Calculated properties

low quartz (SiO2), magnesium–magnesium defect pair (Mg_Si–Mg_Si), charge -1, spin 1/2, about C1 symmetry, nucleus: Si with 4 O at 1.60 to 1.70 Å, 2.63 Å from the atom with the most spin | DD-PBE0 on HSE06 geometries | net spin on the atom (in its Voronoi cell) 0.002 electrons
the aqueous oxidation of the Si-H bond of Si(SiH3)3-H (a cluster model of silicon) by H2O2, no further explicit waters, etchant at 1 mol/L, one-step oxidation | ωB97M-V/SMD//B3LYP-D4 (remark: this method missed its lab check; a closed shell was kept, though an open one is lower; B3LYP-D4 and ωB97M-V disagree, so the saddle may be misplaced; probably too high, as this functional overestimates saddles with a long O-O bond) | gas-phase electronic part of the Gibbs energy barrier at 25 °C 172.2 kJ/mol | continuum solvation part of the Gibbs energy barrier at 25 °C -10.2 kJ/mol | zero-point part of the Gibbs energy barrier at 25 °C -11.4 kJ/mol | thermal enthalpy part of the Gibbs energy barrier at 25 °C 4.5 kJ/mol | entropic (-TΔS) part of the Gibbs energy barrier at 25 °C 30.0 kJ/mol
Co (Fm-3m, #225), isolated 2.94 nm thick (100) slab, 17 atomic layers, 300 K, current along [001] | r2SCAN on rescaled PBEsol geometries (remark: not checked against measurements; a lower magnetic state may have been missed) | ballistic conductance per width (Fermi level shifted by -0.2 eV) 46.2 G₀/nm | ballistic conductance per width (Fermi level shifted by -0.1 eV) 46.0 G₀/nm | ballistic conductance per width (Fermi level shifted by +0.1 eV) 46.7 G₀/nm | ballistic conductance per width (Fermi level shifted by +0.2 eV) 48.6 G₀/nm
a-Ta2O5 surface with OH coverage of 4.7 nm⁻², etch step *Ta + *OH + HF(g) → *Ta-F + H2O(g) (HF turning OH into H2O), at a site with one Ta that starts bonded to O at 1.90, O at 1.90, O at 1.90, O at 2.04, O at 2.09 and O at 2.10 Å, 1.27 nm² cell | rev-vdW-DF2//r2SCAN+rVV10 (remark: not checked against measurements; one patch of a glass that a learned potential made; the surface is metastable, as it has a lower form) | reaction energy (from the separated reactants to the separated products) 0.39 eV | reaction energy (from the separated reactants to the separated products, at the best site found) -0.53 eV | reaction energy (from the separated reactants to the adsorbed products, before desorption) -0.77 eV
amorphous In-Ga oxide (In:Ga = 3:1), Ga atom (bonded to 6 O at 1.90 to 2.16 Å), defect-free, quenched sample 6 | r2SCAN meta-GGA (remark: such values missed their lab check; a learned potential made the glass) | quadrupole coupling C_Q of ⁷¹Ga 12.7 MHz | field-gradient asymmetry η 0.70
amorphous In-Ga-Zn oxide (In:Ga:Zn = 1:3:6), Ga atom (bonded to 4 O; 3.90 Å from the defect) at an O vacancy (charge 0; the missing O was bonded to 1 Ga and 3 Zn; nearest metals Zn at 1.5 Å, Ga at 2.2 Å, Zn at 2.4 Å, Zn at 2.6 Å and Ga at 3.1 Å) | r2SCAN meta-GGA (remark: such values missed their lab check; a learned potential made the glass; it may ionize in a larger cell) | quadrupole coupling C_Q of ⁷¹Ga 11.5 MHz | field-gradient asymmetry η 0.51
reaction Zr(MeCp)(CH3)* → Zr(MeCp)* + CH3* on Si-terminated ZrSi2(021) (axes c < a < b) | r2SCAN+rVV10//rev-vdW-DF2 (remark: this method puts whole depositions too far uphill) | reaction energy (each species adsorbed separately) -1.23 eV
diffusion of the N vacancy along the Σ5 (001) twist grain boundary in rock-salt TiN | RPBE (remark: not checked against measurements) | segregation energy from the same defect in bulk TiN (negative if bound) -0.94 eV